{"compound": "bare monoclinic ZrO2(-111)", "system": "surface Zr atom (bonded to 6 O, and to N of the adsorbate; 0.9 Å below the adsorbate-free surface's top heavy atom; one of 2 alike) beside intact adsorbed HfCp(NMe2)3, coverage 0.75 per nm²", "method": "PBEsol ΔSCF on r2SCAN+rVV10 geometries", "remark": "its lab check passed, but had no case like this; its calibration, in a metal, may not carry over; less sure for a transition metal in a compound", "core-level Zr 3d5/2 binding energy (from the vacuum level of the adsorbate-free surface, calibrated to one measured line) [eV]": 186.13}
{"compound": "α-cristobalite SiO2(101) with 4.9 single silanols per nm²", "system": "Zr atom (in C4H13N2Zr; bonded to H and 2 N, and to 2 O of the surface) of the adsorbed product of the step O-Zr(NMe2)3* → O-ZrH(NMe2)2* + MeN=CH2 (earlier: Zr(NMe2)4 binds at O-H and loses NMe2 as HNMe2), coverage 0.61 per nm²", "method": "PBEsol ΔSCF on r2SCAN+rVV10 geometries", "remark": "its lab check passed, but had no case like this; its calibration, in a metal, may not carry over; the product may have lower forms; less sure for a transition metal in a compound", "core-level Zr 3d5/2 binding energy (from the vacuum level of the adsorbate-free surface, calibrated to one measured line) [eV]": 185.84}